First-principles data

DFT (r2SCAN) gives a neutral vacancy on the yttrium sublattice (V(Y)) (site 1 of 2) in tetragonal Y3Pd12In (P4/mmm, tetragonal) (calculated in a cell of 32 atoms) a density of states within about 0.4 eV of the Fermi level of 0.671 states/eV per atom.